First-principles data

Task: estimate the r2SCAN result for palladium diffusion via vacancies in Mo1 N1 [Pnma, no. 62] (substituting for Mo, with an Mo vacancy partner, cell setting b < c < a) (remark: not checked against measurements; the perfect host can distort, which makes this less sure; a structure wasn't relaxed in its final electronic state).
Answer: solute-vacancy binding energy (positive if they attract) 0.43 eV

Task: estimate the optB86b-vdW on r²SCAN geometries result for rhenium diffusion via vacancies in Mo3 Si1 [Pm-3n, no. 223] (Mo-site substitutional–vacancy pair, vacancy also on the Mo site) (remark: not checked against measurements).
Answer: solute-vacancy binding energy (positive if they attract) 0.17 eV

Q: What does r2SCAN give for tin diffusion via vacancies in Al3 Ru2 [I4/mmm, no. 139] (initial configuration Sn on Ru site plus V(Ru), ground-state pair has Sn shifted to the Al site) (remark: not checked against measurements; the host rearranges differently round the pair and the lone vacancy)?
A: The solute-vacancy binding energy (positive if they attract) is 0.57 eV.

Q: What does RPBE on r²SCAN geometries give for iron diffusion via vacancies in C1 Ta1 [Fm-3m, no. 225] (C-site substitutional–vacancy pair, vacancy also on the C site) (remark: not checked against measurements)?
A: The solute-vacancy binding energy (positive if they attract) is 0.10 eV.

Q: What does RPBE on r²SCAN geometries give for beryllium diffusion via vacancies in Si2 Ti1 [Cmcm, no. 63] (replacing silicon, paired with a silicon vacancy, with a < c < b) (remark: not checked against measurements)?
A: The solute-vacancy binding energy (positive if they attract) is -0.19 eV.

Q: What does RPBE on r²SCAN geometries give for zirconium diffusion via vacancies in N1 V2 [P-31m, no. 162] (replacing vanadium, with a vanadium-site vacancy as its partner) (remark: not checked against measurements)?
A: The solute-vacancy binding energy (positive if they attract) is 0.27 eV.

Q: What does RPBE on r²SCAN geometries give for tantalum diffusion via vacancies in C1 Zr1 [Fm-3m, no. 225] (Zr-site substitutional–vacancy pair, vacancy also on the Zr site) (remark: not checked against measurements)?
A: The solute-vacancy binding energy (positive if they attract) is 0.19 eV.

Q: What does PBEsol on r²SCAN geometries give for Sc migration by the vacancy mechanism in CuAl2 [I4/mcm] (on Al's site, paired with a vacancy of Al) (remark: not checked against measurements)?
A: The solute-vacancy binding energy (positive if they attract) is 1.18 eV.

Task: estimate the optB86b-vdW on r²SCAN geometries result for silver diffusion via vacancies in Al1 Os1 [Pm-3m, no. 221] (Al-site substitutional–vacancy pair, vacancy also on the Al site) (remark: not checked against measurements; in the lowest pair an atom of Os has filled the Al vacancy and left its own site empty).
Answer: solute-vacancy binding energy (positive if they attract) 0.60 eV

Task: estimate the r2SCAN result for Ca migration by the vacancy mechanism in ZrN [Fm-3m] (on Zr's site, paired with a vacancy of Zr) (remark: not checked against measurements).
Answer: solute-vacancy binding energy (positive if they attract) 0.02 eV

Task: estimate the PBEsol on r²SCAN geometries result for osmium diffusion via vacancies in B2 Hf1 [P6/mmm, no. 191] (Hf-site substitutional–vacancy pair, vacancy also on the Hf site) (remark: not checked against measurements; may not be converged with the cell's size).
Answer: solute-vacancy binding energy (positive if they attract) 0.88 eV

Task: estimate the r2SCAN result for iron diffusion via vacancies in Si2 W1 [I4/mmm, no. 139] (W-site substitutional–vacancy pair, vacancy also on the W site) (remark: not checked against measurements; may not be converged with the cell's size).
Answer: solute-vacancy binding energy (positive if they attract) 0.14 eV